Simulation summary

When amorphous Zr63Al22Si8Hf7 oxide is calculated with DFT (r2SCAN) (remark: a learned potential made the glass), the static dielectric constant is 18.9.
When amorphous Sn43In33Ga24 oxide is calculated with r2SCAN+rVV10 (remark: a learned potential made the glass), the density is 6.440 g/cm³, the Young's modulus is 127 GPa, the mean coordination of the cations is 5.55, the mean bond length is 2.066 Å and the formation energy is -1.82 eV/atom.
We ran DFT (r2SCAN) on glassy HfLaOxNy (Hf:La = 70:30, O:N = 50:50) (remark: a learned potential made the glass) and found that its static dielectric constant is 25.1.
We ran r2SCAN with HSE06's shift on glassy Si0.33As0.09Te0.58 (remark: a learned potential made the glass; this method failed a lab check: Tauc gap, between like materials) and found that its calculated Tauc gap is 1.13 eV.
When glassy Ga0.87Zn0.13O1.435 is calculated with r2SCAN with HSE06's shift (remark: a learned potential made the glass), the refractive index at 633 nm is 1.892.
When glassy AlScOxNy (Al:Sc = 75:25, O:N = 92:8) is calculated with r2SCAN+rVV10 (remark: a learned potential made the glass), the density is 3.262 g/cm³, the Young's modulus is 154 GPa, the mean coordination of the cations is 4.76, the mean bond length is 1.902 Å and the formation energy is -3.20 eV/atom.
We ran r2SCAN+rVV10 on glassy SiAlZrOxNy (Si:Al:Zr = 58:28:14, O:N = 93:7) (remark: a learned potential made the glass) and found that its density is 2.906 g/cm³, its Young's modulus is 86.3 GPa, its mean coordination of the cations is 4.31, its mean bond length is 1.770 Å and its formation energy is -2.93 eV/atom.
We ran r2SCAN with HSE06's shift on glassy Zr0.93La0.07O1.965 (remark: a learned potential made the glass) and found that its calculated Tauc gap is 5.13 eV and its refractive index at 633 nm is 2.187.
We ran r2SCAN+rVV10 on glassy Ge0.15Te0.55S0.3 (remark: a learned potential made the glass) and found that its density is 4.623 g/cm³, its Young's modulus is 18.1 GPa, its mean coordination is 2.40, its mean bond length is 2.529 Å and its formation energy is -0.0498 eV/atom.
When melt-quenched amorphous Zr0.47Ti0.38Cu0.15 is calculated with DFT (r2SCAN) (remark: a learned potential made the glass), the density is 6.080 g/cm³, the mean coordination is 12.1, the mean bond length is 3.004 Å and the formation energy is 0.0789 eV/atom.
We ran r2SCAN with HSE06's shift on glassy AlZrOxNy (Al:Zr = 82:18, O:N = 84:16) (remark: a learned potential made the glass) and found that its calculated Tauc gap is 4.70 eV and its refractive index at 633 nm is 1.873.
We ran r2SCAN+rVV10 on amorphous Al54Hf46 oxynitride with 5% N (remark: a learned potential made the glass) and found that its density is 6.545 g/cm³, its Young's modulus is 156 GPa, its mean coordination of the cations is 5.38, its mean bond length is 1.976 Å and its formation energy is -3.35 eV/atom.
When glassy In0.12As0.28Se0.6 is calculated with DFT (r2SCAN) (remark: a learned potential made the glass), the static dielectric constant is 17.5.
When glassy Ti0.62Ba0.19Si0.12Bi0.07O1.775 is calculated with DFT (r2SCAN) (remark: a learned potential made the glass), the static dielectric constant is 19.9.
We ran DFT (r2SCAN) on glassy Ta0.64Hf0.26La0.1O2.27 (remark: a learned potential made the glass) and found that its static dielectric constant is 18.8.
When zinc indium tin oxide glass (In/(Zn+In+Sn) = 0.4, Sn/(Zn+In+Sn) = 0.1) is calculated with r2SCAN with HSE06's shift (remark: a learned potential made the glass), the refractive index at 633 nm is 2.128.
We ran r2SCAN with HSE06's shift on amorphous Zr39Al31Hf30 oxide (remark: a learned potential made the glass) and found that its calculated Tauc gap is 5.26 eV and its refractive index at 633 nm is 2.032.
We ran r2SCAN+rVV10 on glassy Ga0.15Ge0.09As0.2Te0.56 (remark: a learned potential made the glass) and found that its density is 5.285 g/cm³, its Young's modulus is 23.3 GPa, its mean coordination is 2.84, its mean bond length is 2.631 Å and its formation energy is -0.0533 eV/atom.
When glassy Si0.45B0.32Al0.23O1.725 is calculated with r2SCAN+rVV10 (remark: a learned potential made the glass), the density is 2.187 g/cm³, the Young's modulus is 54.9 GPa, the mean coordination of the cations is 3.71, the mean bond length is 1.588 Å and the formation energy is -2.85 eV/atom.
When glassy La0.6W0.33Te0.07O2.03 is calculated with r2SCAN with HSE06's shift (remark: a learned potential made the glass), the calculated Tauc gap is 4.33 eV and the refractive index at 633 nm is 1.985.
We ran r2SCAN with HSE06's shift on glassy La0.52Nb0.33Al0.15O1.83 (remark: a learned potential made the glass) and found that its calculated Tauc gap is 4.77 eV and its refractive index at 633 nm is 2.054.
We ran DFT (r2SCAN) on melt-quenched amorphous W0.65Al0.06Si0.29 (remark: a learned potential made the glass) and found that its density is 14.15 g/cm³, its mean coordination is 12.2, its mean bond length is 2.785 Å and its formation energy is 0.140 eV/atom.
When glassy In0.51Zn0.29Al0.2O1.355 is calculated with r2SCAN+rVV10 (remark: a learned potential made the glass), the density is 5.944 g/cm³, the Young's modulus is 111 GPa, the mean coordination of the cations is 5.03, the mean bond length is 2.054 Å and the formation energy is -2.03 eV/atom.
We ran DFT (r2SCAN) on glassy Si0.71P0.18Li0.11O1.925 (remark: a learned potential made the glass) and found that its static dielectric constant is 4.26.